Formula  Space group  Method  Calculated electronic band gap [eV]
trigonal SnTaVS₆  P312  HSE12s  0.00
TiMn2Ga  P4/mmm  WC  0.00